Calculated properties

Calculations on Ca2Mg (space group I4/mmm) with r2SCAN yield an unsigned quadrupole coupling constant (QCC) of Mg of 0.439 MHz and a maximum magnesium nuclear quadrupole resonance (NQR) frequency of 0.132 MHz.
With r2SCAN, we obtain for VPt9Ga2 (space group P4/mmm) an unsigned quadrupole coupling constant (QCC) of Ga of 1.39 MHz and a maximum gallium nuclear quadrupole resonance (NQR) frequency of 0.695 MHz.
With r2SCAN, we obtain for Ti2BiAs (space group P6_3/mmc) an unsigned quadrupole coupling constant (QCC) of Bi of 204 MHz, a maximum bismuth nuclear quadrupole resonance (NQR) frequency of 34.0 MHz, a Vzz at the As nucleus of 1.81 ×10²¹ V/m², an EFG asymmetry parameter η at the As site of 0.00, an unsigned quadrupole coupling constant (QCC) of As of 13.6 MHz and a maximum arsenic nuclear quadrupole resonance (NQR) frequency of 6.80 MHz.
Calculations on La8CuGa2 (space group C2/m) with r2SCAN yield an unsigned quadrupole coupling constant (QCC) of Ga of 10.8 MHz and a maximum gallium nuclear quadrupole resonance (NQR) frequency of 5.88 MHz.
Calculations on K4HfSe4 (space group P4_2/nmc) with r2SCAN+rVV10 yield an unsigned quadrupole coupling constant (QCC) of Hf of 30.8 MHz, a maximum hafnium nuclear quadrupole resonance (NQR) frequency of 6.60 MHz, a Vzz at the Se nucleus of 1.99 ×10²¹ V/m² and an EFG asymmetry parameter η at the Se site of 0.64.
With r2SCAN+rVV10, we obtain for KGaCl4 (potassium tetrachlorogallate) (space group Pnma) an unsigned quadrupole coupling constant (QCC) of Ga of 2.87 MHz and a maximum gallium nuclear quadrupole resonance (NQR) frequency of 1.43 MHz.
With r2SCAN, we obtain for La5CoGa (space group C2/c) an unsigned quadrupole coupling constant (QCC) of Ga of 15.6 MHz and a maximum gallium nuclear quadrupole resonance (NQR) frequency of 7.88 MHz.
Calculations on ZrNiAl (space group P-62m) with r2SCAN yield an unsigned quadrupole coupling constant (QCC) of Al of 2.79 MHz and a maximum aluminum nuclear quadrupole resonance (NQR) frequency of 0.817 MHz.